{"formula": "rhombohedral perovskite lanthanum aluminium oxide", "case": "carbon interstitial", "xc": "r2SCAN with HSE06 band edges", "remark": "r2SCAN misplaces the host's 4f levels; a lower state may be missing; an unsure finite-size correction; a charge may not be stable; the host's gap may be too narrow", "(4+/3+) level relative to the valence band maximum [eV]": 2.42, "(4+/3+) level's depth below the conduction band minimum [eV]": 2.90}
{"formula": "surface-hydroxylated m-HfO₂(1̄11) (2.3 OH_t and 2.3 OH_br per nm²)", "case": "surface O atom (bonded to 3 Hf, and to Co of the adsorbate; 1.3 Å below the adsorbate-free surface's top heavy atom) beside the adsorbed product of the step O-H* + CoCp2 → O-Co(C5H5)* + CpH, coverage 0.76 per nm²", "xc": "r2SCAN+rVV10", "remark": "the product may have lower forms", "length of the shortest oxygen–hafnium bond [Å]": 2.16, "longest O–Hf bond [Å]": 2.27, "interatomic distance of the O-Co bond (substrate to adsorbate) [Å]": 1.93}
{"formula": "SiHF3 adsorbed on Si-terminated HfSi(210) (axes b < c < a)", "xc": "RPBE//rev-vdW-DF2", "remark": "the same calculation in rev-vdW-DF2 missed its lab check; some starts fell apart, so it may be short-lived", "adsorption energy, with more negative values meaning stronger binding [eV]": -0.32, "formation energy (gas-phase references: HF, SiH₄, H₂) [eV]": -3.84}
{"formula": "pristine (110) surface of rutile TiO₂", "case": "ordered monolayer of the carboxylic acid C11H5F17O2 (R-COOH → RCOO* + H*, R = 1H,1H,2H,2H-perfluorodecyl, H* on a surface anion), 2.09 molecules per nm², 2 per cell", "xc": "rev-vdW-DF2", "remark": "this kind of calculation missed its lab check; sensitive to the slab's thickness", "film thickness from the topmost atom of the uncoated substrate to the topmost atom of the monolayer, ignoring hydrogen [Å]": 9.2}
{"formula": "In-Ga-O in the amorphous phase (In:Ga at. ratio 1:2)", "case": "O atom (neighbours Ga at 1.84 Å (which has 4 O), In at 2.08 Å (5 O), In at 2.27 Å (5 O)), defect-free, quenched sample 7, 1 eV broadening, energy scale calibrated to ZnO's measured peak", "xc": "r2SCAN with a full core hole", "remark": "such values missed their lab check; a learned potential made the glass", "O K-edge onset energy (σ = 0.25 Mb) [eV]": 531.33, "O K-edge absorption centroid position in the 528–548 eV window [eV]": 538.45, "location of the 1st of 3 maxima in the O K-edge absorption cross-section [eV]": 533.1, "photon energy of O K-edge absorption peak 2 of 3 [eV]": 537.9, "O K-edge XAS peak energy E_peak (3rd of 3) [eV]": 542.4}
{"formula": "InGaZnO₄ in the amorphous state", "case": "In atom (neighbours O at 2.07, 2.12, 2.12 and 2.27 Å; H at 1.80 Å; nearest metal Zn at 2.99 Å; 1.8 Å from the defect) at an O vacancy holding one H (charge 0; as H on metal; the missing O was bonded to 3 In; nearest metals In at 2.0 Å, In at 2.2 Å, In at 2.3 Å, Zn at 3.1 Å and In at 3.1 Å)", "xc": "HSE06 on r2SCAN geometries", "remark": "a learned potential made the glass; the structure isn't a minimum in HSE06; it may ionize in a larger cell; this form is never the stable one in HSE06", "s-projected atomic spin population (PAW sphere) [electrons]": -0.004, "atomic p spin population (PAW sphere) [electrons]": 0.000, "on-site d spin population (PAW sphere) [electrons]": 0.006}
{"formula": "(2×2)-O/Ru(0001) (0.25 ML, hcp hollow)", "case": "N atom (bonded to 2 C and Si) of intact adsorbed SiH3(NEt2), coverage 0.99 per nm²", "xc": "r2SCAN ΔSCF on r2SCAN+rVV10 geometries", "remark": "not checked against measurements; at best metastable, as a reacted form is lower; the hole is probably overscreened in this small cell", "core-level N 1s binding-energy shift (relative to N bonded to 2 C and Si in gaseous SiH3(NEt2), after adding the adsorbate-free surface's work function) [eV]": -0.61, "final-state (screening) part of the N 1s shift (relative to N bonded to 2 C and Si in gaseous SiH3(NEt2), after adding the adsorbate-free surface's work function) [eV]": -1.90}
{"formula": "second transition state in the aqueous cleavage of the Si-O bond of Si(OH)F2-OSi(OH)3 (a cluster model of SiO2) by HF with HCl", "case": "3 further explicit waters, etchant at 1 mol/L, its parts already together, associative path; at this point: H transfer", "xc": "ωB97M-V/SMD//B3LYP-D4", "Si–O(leaving group) Wiberg bond index": 0.44, "net atomic charge of the silicon centre from intrinsic atomic orbitals [e]": 2.04, "IAO atomic charge on the departing O atom [e]": -0.90}
{"formula": "wurtzite AlN", "sg": "P63mc", "case": "O on N's site next to Ti on Al's site, charge 0, spin 1, about Cs symmetry, nucleus: Al with 4 N at 1.84 to 1.91 Å, 3.15 Å from the atom with the most spin, mean of 2 alike", "xc": "HSE06", "remark": "the isotropic part lacks core polarization", "smallest-magnitude principal value of the ²⁷Al hyperfine tensor [MHz]": 5.95, "principal ²⁷Al hyperfine coupling of second-largest magnitude [MHz]": 6.01, "aluminum-27 A-tensor principal value with the largest magnitude [MHz]": 8.00}
{"formula": "WSe2", "case": "recoiling W atom, 2H polytype, bonded to 6 Se, 150-atom cell at 0 K, at r2SCAN+rVV10's lattice, kicked about 3° off the line of one of its bonds, away from that neighbour, 42° from pointing at a bonded neighbour, 47° from the c axis, on a line that passes 1.4 Å from the Se atom 3.9 Å ahead, one trajectory after a recoil of 24.8 eV", "xc": "r²SCAN", "remark": "not checked against measurements; run without spin, though a magnetic state lies lower", "stored defect energy after relaxation [eV]": 9.78}
{"formula": "rhenium", "sg": "P6₃/mmc", "case": "free-standing 0.63 nm thick (10-11) film, 6 atomic layers, both faces Re-terminated and cut 0.35 Å above the next layer", "xc": "PBEsol on rescaled r2SCAN geometries", "remark": "not checked against measurements", "excess energy with respect to bulk at 0 K [eV/atom]": 1.084, "energy relative to bulk, normalised to the nominal surface area (T = 0 K) [J/m^2]": 3.76}
{"formula": "4H-SiC", "sg": "P63mc", "case": "P on Si's site next to vanadium (V, which isn't a vacancy) on Si's site, 4H polytype, charge 0, spin 1, on the quasi-cubic site of Si and the quasi-cubic site of Si, about C1 symmetry", "xc": "HSE06", "total spin-up minus spin-down population of the C atoms [electrons]": 0.01, "total spin-up minus spin-down population of the P atoms [electrons]": 0.01, "total spin-up minus spin-down population of the Si atoms [electrons]": 0.10, "total spin-up minus spin-down population of the V atoms [electrons]": 1.87}
{"formula": "amorphous In-Ga-Zn oxide (In:Ga:Zn = 1:3:2)", "case": "O atom (bonded to 2 Ga and 1 Zn at 1.83 to 1.99 Å), defect-free, quenched sample 8", "xc": "LAK on r2SCAN geometries", "remark": "such values missed their lab check; a learned potential made the glass", "C_Q(¹⁷O) [MHz]": 4.71}
{"formula": "amorphous SiO2 with 4.1 OH per nm²", "case": "band of the O-H stretch of hydrogen-bonded OH bonded to Si (the higher in wavenumber of 2 such; one mode per cell) at the reacting site before the step O-H* + SiMe3(NEt2) → O-SiMe2(NEt2)* + CH4, 1.5 nm² cell", "xc": "PBEsol", "remark": "such values missed their lab check in r2SCAN+rVV10; one small patch, and a learned potential made the glass", "wave number (harmonic) [cm^-1]": 3364}
{"formula": "e + NbCl₅(THF) → NbCl₅⁻ + THF (dissociative attachment, gas phase)", "case": "thf: tetrahydrofuran", "xc": "ωB97M-V//ωB97X-D3(BJ)", "remark": "not checked against measurements", "thermochemical onset at 0 K [eV]": -2.40}
{"formula": "gas-phase conversion of RhF₆ to Rh(CH₃S)F₅ via protonolysis by CH₃SH with release of HF", "xc": "ωB97X-D3(BJ)", "remark": "spin-contaminated; a ground state's spin is unsure; a species has a lower, rearranged form", "molar reaction entropy Δ_rS at T = 298 K and p = 1 bar [J/(mol K)]": 1.5, "ΔZPE_rxn [kJ/mol]": -4.1}
{"formula": "gas-phase addition MoO2(acac)2 + SiH2Cl2 → MoO(SiH2ClO)(acac)2Cl", "case": "acac: acetylacetonate", "xc": "ωB97X-D3(BJ)", "Δ‡S at 298 K and 1 bar (singlet PES, referenced to separated reactants) [J/(mol K)]": -197.5, "change in zero-point energy on going from the free reactants to the singlet transition state [kJ/mol]": 5.1}
{"formula": "amorphous mixed oxide of indium, gallium and zinc in the atomic proportions 1:3:6", "case": "O atom (bonded to 2 Ga and 1 Zn; 3.30 Å from the defect) at an O vacancy holding one H (charge -1; as H on metal; the missing O was bonded to 1 Ga and 3 Zn; nearest metals Zn at 1.5 Å, Ga at 1.7 Å, Zn at 2.0 Å, Zn at 2.3 Å and Ga at 3.4 Å)", "xc": "r²SCAN", "remark": "not checked against measurements; a learned potential made the glass; metals trap two of the electrons, and in HSE06 such forms are almost never as stable as charge +1; without the cell's charged background, about 0.2 eV higher per unit of positive charge; with the core hole its sign may differ", "initial-state contribution to the O 1s binding energy shift from the average over O atoms in the defect-free film [eV]": 0.18, "initial-state O 1s core-level binding energy shift relative to the same atom in the defect-free structure [eV]": -0.23}
{"formula": "GaN (hexagonal, P63mc) with 2.78% Mn occupancy on the Ga site (1.2×10²¹ cm⁻³)", "case": "periodic array of neutral dopants, at the undoped r2SCAN lattice, site symmetry 3m, no spin-orbit coupling", "xc": "r²SCAN", "remark": "not checked against measurements", "Ē(Mn d, majority spin, VB) − E_VBM [eV]": -0.45, "bottom of the majority-spin Mn d level in the valence band (above the valence band edge) [eV]": -0.66, "top of the majority-spin Mn-d-derived valence-band states above the valence band maximum [eV]": -0.25, "occupancy of the spin-majority Mn-derived d level in the VB [%]": 100, "share on Mn of the majority-spin Mn d level in the valence band [%]": 33}
{"formula": "titanium monosilicide", "sg": "Pnma", "case": "dissolved Al, rich limits set by the pure elements or spontaneous vacancies, ignoring other compounds", "xc": "PBEsol on r2SCAN geometries", "remark": "not checked against measurements", "Q_int (equilibrium, Ti-rich, from the most stable site) [eV]": 7.03, "Q_int (equilibrium, Si-rich, from the most stable site) [eV]": 5.34}
{"formula": "aqueous-phase silicon–nitrogen bond scission by H₂F₃⁻ in silicon oxynitride modeled as the Si(OSiH₃)₂(NH₂)-NHSiH₃ cluster", "case": "3 further explicit waters, etchant at 1 mol/L, associative path", "xc": "PBE0-D3(BJ)/SMD//B3LYP-D4", "remark": "this method missed its lab check; in ωB97M-V/SMD it lies below a neighboring minimum, so is no barrier from that side", "G_rel of the 2nd TS (H transfer, 25 °C, reference: reactants at infinite separation) [kJ/mol]": -12.9}
{"formula": "In-Ga-O in the amorphous phase (In:Ga at. ratio 3:1)", "case": "Ga atom (bonded to 5 O at 1.86 to 2.17 Å), defect-free, quenched sample 8", "xc": "LAK on r2SCAN geometries", "remark": "such values missed their lab check; a learned potential made the glass", "NQCC C_Q for Ga-71 [MHz]": 18.2}
{"formula": "Re on Ta's site in amorphous Ta50N32O18", "case": "mean over sites", "xc": "RPBE on r2SCAN geometries", "remark": "not checked against measurements; a learned potential made the glass; only 2 sites gave a value; sites were chosen for an easy hop of the host's atom", "binding energy with an adjacent tantalum vacancy, positive when binding is favorable [eV]": -0.07, "ΔE_a vs Ta self-diffusion, vacancy hop (barrier difference − binding) [eV]": 0.96}
{"formula": "In-Ga-O in the amorphous phase (In:Ga at. ratio 1:5)", "case": "O atom (of a hydroxyl; neighbours Ga at 1.89 Å (which has 4 O), Ga at 1.90 Å (4 O); H at 1.018 Å; 1.02 Å from the defect) at interstitial H (charge +1; as a hydroxyl; nearest metals Ga at 2.3 Å, Ga at 2.5 Å, Ga at 2.6 Å, Ga at 3.0 Å and Ga at 3.2 Å)", "xc": "r²SCAN", "remark": "not checked against measurements; a learned potential made the glass; without the cell's charged background, about 0.2 eV higher per unit of positive charge; with the core hole its sign may differ", "initial-state contribution to the O 1s binding energy shift from the average over O atoms in the defect-free film [eV]": 0.77, "initial-state O 1s core-level binding energy shift relative to the same atom in the defect-free structure [eV]": 2.06}